Calculated properties

Crystal & Space group & Case & Method & Remark & Result \\
\hline
Au adatom on Au-terminated fluorite AuAl2(100) & - & most stable termination, unreconstructed & DFT (PBEsol) & not checked against measurements; its lowest form is Al vacancy plus Al adatom plus Au adatom; this ideal face wouldn't be stable in equilibrium & E$_f$^eff at 300 °C (relative to stoichiometric bulk) -0.10 eV \\
the Y adatom on Al-terminated D019 Al3Y(10-11) & - & ideal cut, lowest-energy termination & r2SCAN meta-GGA & not checked against measurements; its lowest form is Y on Al's site plus Al adatom; uses lower magnetic states in which it wasn't relaxed; this ideal face wouldn't be stable in equilibrium & E$_f$^eff at 300 °C (relative to stoichiometric bulk) 1.47 eV \\
Co1 Si1 & P2$_1$3 & vacancy on the Co sublattice (VCo) & r2SCAN meta-GGA & this method missed its lab check on diffusion in compounds & effective defect formation energy in the stoichiometric compound at 300 °C 1.10 eV \\
Hf vacancy on the Hf/Si-terminated (110) surface of FeB-type HfSi & - & unreconstructed surface & DFT (PBEsol) & not checked against measurements; another, rearranged cut of this plane is lower; this ideal face wouldn't be stable in equilibrium & E$_f$^eff at 300 °C (relative to stoichiometric bulk) -0.09 eV \\
Ir1 Si1 & Pnma & Ir_Si-V_Si pair & DFT (PBEsol) & the same calculation in r2SCAN missed its lab check on diffusion in compounds; the perfect crystal would probably distort at 0 K; the crystal distorts easily, so it may depend on the cell; may not be converged with the cell's size & effective defect formation energy in the stoichiometric compound at 300 °C 3.48 eV \\
Hf vacancy on the Hf/Si-terminated (101) surface of CuAl$_2$-type Hf$_2$Si & - & most stable termination, unreconstructed & DFT (PBEsol) & not checked against measurements; this ideal face wouldn't be stable in equilibrium & E$_f$^eff at 300 °C (relative to stoichiometric bulk) 0.70 eV \\
Si adatom on the Pd/Si-terminated (11$\bar{2}$1) surface of Fe$_2$P-type Pd$_2$Si & - & as-cleaved surface cell kept, top atoms shifted to the lowest minimum found & DFT (PBEsol) & not checked against measurements; the crystal distorts easily, so it may depend on the cell & E$_f$^eff at 300 °C (relative to stoichiometric bulk) 0.84 eV \\
Zr vacancy on Al-terminated D023 Al3Zr(110) & - & most stable termination, unreconstructed & r2SCAN meta-GGA & not checked against measurements; its lowest form is Al vacancy plus Al on Zr's site & E$_f$^eff at 300 °C (relative to stoichiometric bulk) 1.90 eV \\
W adatom on Si-terminated W5Si3-type W5Si3(110) & - & as-cleaved surface cell kept, top atoms shifted to the lowest minimum found & RPBE & not checked against measurements & E$_f$^eff at 300 °C (relative to stoichiometric bulk) 1.85 eV \\
Zr adatom on the Si/Zr-terminated (001) surface of CrB-type ZrSi & - & unreconstructed surface & RPBE & not checked against measurements; its lowest form is Zr on Si's site plus Si adatom; this ideal face wouldn't be stable in equilibrium & E$_f$^eff at 300 °C (relative to stoichiometric bulk) 1.54 eV \\
the Au adatom on Al-terminated P21/m AuAl(001) & - & ideal cut, lowest-energy termination, cell with β = 92° & DFT (PBEsol) & not checked against measurements; its lowest form is Al vacancy plus Al adatom plus Au adatom; this ideal face wouldn't be stable in equilibrium & E$_f$^eff at 300 °C (relative to stoichiometric bulk) 0.32 eV \\
Si_ad on Si-terminated C49-HfSi$_2$(021) & - & unreconstructed surface & RPBE & not checked against measurements; another, rearranged cut of this plane is lower; this ideal face wouldn't be stable in equilibrium & E$_f$^eff at 300 °C (relative to stoichiometric bulk) -0.39 eV \\